Crystal	Space group	Method	Computed band gap [eV]
AgAuP₃	C2/m	DFT-HSE06	0.59